{"compound": "monoclinic hafnium oxide", "system": "complex formed by H at an interstitial site and Ba at the Hf position, net spin 1 μB at charge -2 and 0 μB at charge -3", "method": "HISS", "remark": "one charge is never the lowest (negative U); one vibration describes it poorly; the host also self-traps holes; such values missed their lab check", "full width at half maximum of the emission band at 0 K for hole capture at charge -3 [eV]": 0.49}
{"compound": "4H-silicon carbide", "space_group": "P63mc", "system": "complex formed by a C self-interstitial and Cl at the C position, on the hexagonal site of C, net spin 0 μB at charge +1 and 1 μB at charge 0, in a metastable form at charge +1", "method": "DD-r2SCAN", "remark": "it has rearranged away from the named sites; such values missed their lab check", "FWHM at 0 K of the luminescence from electron capture by a centre of charge +1 [eV]": 0.43, "full width at half maximum of the emission band at 0 K for hole capture at charge 0 [eV]": 0.44}